First-principles data

| formula | space group | case | measured | method | result |
|---|---|---|---|---|---|
| rock-salt calcia | - | - | band gap = 7.09 eV (rock-salt) | DFT (LDA) | theoretical band gap 3.52 eV |
| AlRu5 | P-62m | - | - | DFT-r2SCAN | N(E) within ~0.2 eV of E_F 1.204 states/eV per atom; directionally averaged bare plasma frequency 4.351 eV; Drude plasma frequency for light polarized in the basal plane 4.368 eV; c-axis unscreened plasma energy 4.318 eV; orientationally averaged ρλ figure of merit 8.752 10⁻¹⁶ Ω m²; ρ_0λ within the basal plane 8.871 10⁻¹⁶ Ω m² |
| N3Ti2V2 | C2/m | - | - | DFT-HSE06 | theoretical band gap 0.00 eV |
| Al2SrTe4 | I422 | under biaxial strain of -2.25% in the (001) plane, other dimensions fixed | - | DFT-HSE06 | theoretical band gap 2.17 eV |